First-principles data

Crystal; Symmetry; Theory; Equilibrium crystal shape (ECS) elongation; Degree of flatness of the equilibrium particle shape; Fractional area of the dominant set of symmetry-equivalent faces on the Wulff polyhedron [%]; Wulff-averaged surface energy [J m-2]; Formation energy E_f of 5 nm NPs [eV/atom]; Wulff crystal sphericity
CaO6Sr2U; P21/c, #14; r2SCAN+rVV10; 1.05; 1.013; 25; 1.27; -3.287; 0.95